Computed values

GGA-PBEsol predicts that (In, Cl) co-doped anatase TiO2 (2 In_Ti + 2 Cl_O in 8 f.u.) (lowest-energy ordering found, stress-free Cm structure, ideal anatase setting with a ≤ b, clamped single-domain response at 0 K) (remark: the same calculation in r2SCAN+rVV10 missed its lab check; the anatase cell is probably only metastable) has a mean static permittivity of 16.6, a static permittivity along a of 19.6, a static permittivity along b of 13.3 and a static permittivity along c of 16.9.
transition-state theory on rev-vdW-DF2//r2SCAN+rVV10 predicts that the reaction GeH3* → GeH* + H2(g) (elimination from an adsorbed fragment; the group's H leaves with one of its own H atoms) at the two atoms of one dimer (Ge-GeH3 and Ge-H) on otherwise hydrogen-terminated Ge(001) 2x1 surface (surface cell area 2.56 nm²) (remark: not checked against measurements; a higher saddle may lie on the way; the surface rearranged as it relaxed) has a log10 of the rate constant of crossing the barrier in s⁻¹ (300 °C) of 0.1, a log10 of the rate constant of crossing the barrier in s⁻¹ (400 °C) of 2.1 and a log10 of the rate constant of crossing the barrier in s⁻¹ (500 °C) of 3.5.
scalar-relativistic MP2 predicts that an isolated pair of neutral B and Mn atoms (lowest electronic state found, relative to the separate atoms) (remark: not checked against measurements; less sure, as one determinant describes the pair poorly) has an interaction energy (0.9 Å apart) of 29.15 eV.
r2SCAN meta-GGA gives Si (Fd-3m) (in compression along [111], other stresses relaxed) a transverse strain (perpendicular to the load and to [1-10], at 0.8% compressive strain) of 0.1 %, a transverse strain (perpendicular to the load and to [1-10], at 2% compressive strain) of 0.4 %, a transverse strain (perpendicular to the load and to [1-10], at 4% compressive strain) of 0.7 %, a transverse strain (perpendicular to the load and to [1-10], at 6% compressive strain) of 1.2 %, a transverse strain (perpendicular to the load and to [1-10], at 8% compressive strain) of 1.6 % and a transverse strain (perpendicular to the load and to [1-10], at 10% compressive strain) of 2.0 %.
PBEsol on r2SCAN geometries gives vacancy-mediated Co diffusion in Hf (P63/mmc) (substituting for Hf, as a complex with a vacant Hf site) (remark: not checked against measurements) a solute-vacancy binding energy (positive if they attract) of 0.12 eV.
RPBE on r2SCAN geometries gives the Na interstitial (Na(i)) in TiN (Fm-3m) (remark: not checked against measurements) a solution energy (against bulk Na) of 9.76 eV.
CCSD(T)//PBE0-D3(BJ) predicts that the gas-phase reaction PMe2(SMe) → PMe2 + SMe (remark: not checked against measurements) has a bond dissociation enthalpy at 298 K of 275.5 kJ/mol.
r2SCAN meta-GGA predicts that Si at a Σ = 5 (001) twist boundary in fcc Cu (0.64 nm² per solute atom) (remark: this method missed its lab check) has a segregation energy from a substitutional site in bulk Cu (negative if bound) (most stable site) of -0.14 eV.
r2SCAN+rVV10//rev-vdW-DF2 predicts that the reaction CHCHCCH* → C2H2* + CHC* on Mo(110) (remark: not checked against measurements) has a reaction energy (each species adsorbed separately) of -1.09 eV.
r2SCAN with semicore states gives a Ga atom (bonded to 4 O at 1.78 to 1.86 Å) in underdense amorphous InGaZnO4 of density 4.75 g/cm³ (no defects, quench #3) (remark: such values missed their lab check; a learned potential made the glass) a quadrupole coupling C_Q of ⁷¹Ga of -14.1 MHz.
RPBE on rescaled r2SCAN geometries predicts that a free-standing 1.07 nm thick (0001) film of Ru (P63/mmc) (5 atomic layers, with 7.9 Cl atoms/nm² adsorbed in an ordered layer on the top face, 300 K, current along [1-100]) (remark: not checked against measurements; the adsorbed atoms are so close that they probably repel and overlap) has a ballistic conductance per width (Fermi level shifted by -0.2 eV) of 17.7 G₀/nm, a ballistic conductance per width (Fermi level shifted by -0.1 eV) of 19.2 G₀/nm, a ballistic conductance per width (Fermi level shifted by +0.1 eV) of 20.4 G₀/nm and a ballistic conductance per width (Fermi level shifted by +0.2 eV) of 20.7 G₀/nm.
r2SCAN-D4//ωB97X-D3(BJ) gives the gas-phase bond fission of GeHI2 yielding GeI2 + H (remark: not checked against measurements) a bond dissociation energy at 0 K of 1.58 eV.
HSE06 ΔSCF on r2SCAN geometries predicts that a B vacancy (V(B)) in cubic BAs (charge -3, atom: B with 4 As at 2.05 to 2.08 Å, 3.4 Å from the defect) (remark: such values missed their lab check, which had only other elements) has a core-level B 1s binding-energy shift (relative to the perfect crystal) of -1.34 eV.
harmonic transition-state theory on optB88-vdW//rev-vdW-DF2 predicts that the reaction Sc(Cp)* → Sc(cyclo[CCHCHCHCH])* + H* on Sc/Si-terminated ScSi(010) (axes c < a < b) (remark: the same calculation in rev-vdW-DF2 missed its lab check on barriers; the program warned about an electronic state) has a log10 of the forward rate constant in s⁻¹ (200 °C) of 5.4, a log10 of the forward rate constant in s⁻¹ (300 °C) of 6.7, a log10 of the forward rate constant in s⁻¹ (400 °C) of 7.7 and a log10 of the backward rate constant in s⁻¹ (300 °C, per site at unit coverages) of 4.3.
transition-state theory on r2SCAN+rVV10 (no better than guessing on published processes) predicts that the initial uptake of tetrakis(dimethylamido)hafnium after the inhibitor butanethiol (100 Pa; a layer with a one-molecule gap in each cell wherever it stays) on clean Pt(111) surface versus an a-HfO2 surface with 6.7 OH groups per nm² (precursor partial pressure 10 Pa) (remark: this method missed its lab check on sticking probabilities; first steps on ideal surfaces, not a film's selectivity; one patch of a glass that a learned potential made; this approach missed its lab check on selectivity; uptake on HfO2 is rough; uptake on Pt(111) is rough) has a log10 of the uptake rate on Pt(111) over that on HfO2 (150 °C) of -21.5 and a log10 of the uptake rate on Pt(111) over that on HfO2 (250 °C) of -19.1.
rev-vdW-DF2 gives C in place of one Pd atom 2.3 Å below the Pd(111) surface (C relaxes off the site) (remark: this method missed its lab check on pure metals) a substitution energy (C taken from gaseous CH4 minus 2 H2, Pd returned to solid Pd) of 2.36 eV and a segregation energy (from the like site 4.5 Å deep, negative if this site is favored) of -0.36 eV.
RPBE//rev-vdW-DF2 gives NiAs-type VP (remark: not checked against measurements) a harmonic enthalpy of formation at 298 K (from solid V and black phosphorus) of -0.812 eV/atom.
ωB97M-V//ωB97X-D3(BJ) predicts that electron-impact cracking of SiF2(NH2)2 gas to SiF(NH2)2⁺ + F + 2e⁻ (remark: not checked against measurements) has a thermochemical threshold energy at 0 K of 13.32 eV.
r2SCAN+rVV10 predicts that one H2 molecule in fluorosilicate glass (SiOF) with 7% F (modelled as Si36F8O68) (at one cell's lowest site, centred 2.97 Å from the nearest atom of the undisturbed glass, closest contact H to F 2.71 Å, at rest) (remark: the glass is a bond-switching model) has a harmonic wavenumber of the guest with the glass held still (highest mode) of 4350 cm-1, a harmonic wavenumber of the guest with the glass held still (2nd highest mode) of 290 cm-1, a harmonic wavenumber of the guest with the glass held still (3rd highest mode) of 260 cm-1 and a harmonic wavenumber of the guest with the glass held still (4th highest mode) of 150 cm-1.
rev-vdW-DF2 gives an adlayer of NH2 on Al-terminated Al3Ti(110) (1.4 nm² cell) (remark: the surface itself rearranges; may be far too high, as forms that rebuild the surface were set aside) a work function (12.9 per nm²) of 2.58 eV, a mean Bader charge per adsorbate (12.9 per nm²) of -0.89 e, a work function (15.0 per nm²) of 2.23 eV and a mean Bader charge per adsorbate (15.0 per nm²) of -0.87 e.
RPBE//rev-vdW-DF2 predicts that CH2NH* → CH2* + NH* on Hf/N-terminated HfN(100) (remark: the program warned about an electronic state) has an activation barrier from the adsorbed reactant of 1.24 eV and an energy of the transition state relative to the gas-phase reactant of -0.21 eV.
DFT-LDA gives tetragonal (P42/nmc) HfO2 with Ce on 12.5% of the cation sites, the dopants occupying adjacent cation planes in turn, normal to the b axis of the polar phase (Hf28Ce4O64 cell at its equilibrium lattice parameters) (remark: not checked against measurements) a mean optical permittivity of 5.57.
rev-vdW-DF2//r2SCAN+rVV10 predicts that the etch step (*N)2(*NH)Si(OH) + H2O(g) → (*N)2Si(OH)2···*NH2 (H2O adding across the Si-N back bond (to *NH), with a neighbouring group of the surface as the proton's relay) on (0001) surface of β-Si3N4 terminated by NH2 (6.0 nm⁻²) and NH (6.0 nm⁻²) (1.50 nm² supercell) (remark: not checked against measurements) has an adsorption energy before reaction (negative if bound) of -0.53 eV and a reaction energy (from the separated reactants to the product) of 0.99 eV.
CCSD(T)//ωB97X-D3(BJ) predicts that the gas-phase ion-pair formation e⁻ + GaMe2(PH3) → GaMe2⁻ + PH3⁺ + e⁻ (remark: not checked against measurements) has a thermochemical threshold energy at 0 K of 9.05 eV.
r2SCAN+rVV10 gives one Zr atom on suspended single-layer 1H-MoS2 with two adjacent S2 double vacancies, each an empty column (remark: this method missed its lab check) an energy relative to the free atom (at the transition state for passing through) of -4.40 eV, an energy relative to bulk Zr (at the transition state for passing through) of 1.56 eV and an energy relative to an adatom on the pristine sheet (at the transition state for passing through) of -1.44 eV.
TASK gives O-deficient site (V_O) with added N close to the a-Al2O3/a-InGaZn4O7 interface (at a depth of 0.4 Å in amorphous Al2O3 from interface 2) (remark: one site in one model; shallow levels aren't counted) a stable charge with the Fermi level at the VBM of amorphous InGaZn4O7 of 1 e and a stable charge with the Fermi level at the CBM of amorphous InGaZn4O7 of -1 e.
rev-vdW-DF2 gives the reaction cyclo[CCCHCHCCCHCH]* → CHCHCCCHCHCC* on Al/Ir-terminated IrAl(110) (remark: this method missed its lab check) an activation barrier from the adsorbed reactant of 1.91 eV.
rev-vdW-DF2//r2SCAN+rVV10 predicts that the reaction [C4H4N]* + HfCp(NMe2)3 → NMe2* + [C4H4N]Hf(C5H5)(NMe2)2 (HfCp(NMe2)3 = (cyclopentadienyl)tris(dimethylamido)hafnium) at a full inhibitor layer of pyrrole (bound by pyrrole + OH* → C4H4N* + H2O; 3.3 per nm²) on amorphous HfO2 with 6.7 OH per nm² (1.19 nm² cell) (remark: not checked against measurements; an unconfirmed saddle; one patch of a glass that a learned potential made) has a transition-state energy (relative to the separated reactants) of 0.54 eV and an activation barrier (from the adsorbed state) of 1.40 eV.
transition-state theory on HSE06-D3(BJ)//r2SCAN+rVV10 predicts that the ligand transfer F* + HBr → Br* + HF, which hands Br to the added Al atom (originally bonded to 5 F) on (01-12) face of α-AlF3 after addition of one AlF3 formula unit (surface unit cell of 1.92 nm²) (remark: r2SCAN+rVV10 missed its lab check on barriers; the barrier may be largely the molecule's release from another site) has a log10 of the rate of crossing the barrier in s⁻¹ (from the gas at 1 Torr, per free site, 150 °C) of -5.0, a log10 of the rate of crossing the barrier in s⁻¹ (from the gas at 1 Torr, per free site, 250 °C) of -3.5, a log10 of the rate of crossing the barrier in s⁻¹ (from the gas at 1 Torr, per free site, 350 °C) of -2.6, a log10 of the rate constant of crossing the barrier in s⁻¹ (from the adsorbed state, 150 °C) of -4.7, a log10 of the rate constant of crossing the barrier in s⁻¹ (from the adsorbed state, 250 °C) of -1.2 and a log10 of the rate constant of crossing the barrier in s⁻¹ (from the adsorbed state, 350 °C) of 1.1.
RPBE//rev-vdW-DF2 predicts that the H-transfer step from adsorbed CH3C(CH)CH3 to the W(110) surface, CH3C(CH)CH3* → CH3C(C)CH3* + H* has an activation barrier from the adsorbed reactant of 0.31 eV.
transition-state theory on ωB97M-V//r2SCAN+rVV10 gives the reaction O-H* + Ru(PhEt)(Et-chd) → O-Ru(Et-chd)(PhEt·H)* (Ru(PhEt)(Et-chd) = (1-ethyl-1,4-cyclohexadiene)(ethylbenzene)ruthenium) on amorphous Ta2O5 with 4.7×10¹⁴ OH/cm² (supercell area 1.27 nm², p_gas = 10 Pa) (remark: r2SCAN+rVV10 missed its lab check on sticking probabilities; a lower path may exist; one patch of a glass that a learned potential made; the path runs on past a lower product; the product can fall back, so it assumes a further step that takes 1 s; the slab has a lower form; with estimated vibrations) a log10 of the net rate per site in s⁻¹, ignoring competing reactions (150 °C) of -7.5, a log10 of the net rate per site in s⁻¹, ignoring competing reactions (250 °C) of -6.7, a log10 of the net rate per site in s⁻¹, ignoring competing reactions (350 °C) of -7.9 and a log10 of the net rate per site in s⁻¹, ignoring competing reactions (450 °C) of -9.0.
r2SCAN meta-GGA predicts that polar orthorhombic (Pca21) Hf0.5Zr0.5O2 ((111) film at -3% biaxial strain, one quasi-random Hf16Zr16O64 cell, single domain, axis 1 the long one and 3 along the polarization as counted from fluorite) (remark: not checked against measurements) has a piezoelectric constant e33 of -2.08 C/m², a piezoelectric constant e31 of -1.28 C/m², a piezoelectric constant e32 of -1.88 C/m², a piezoelectric constant e15 of -0.15 C/m² and a piezoelectric constant e24 of 0.79 C/m².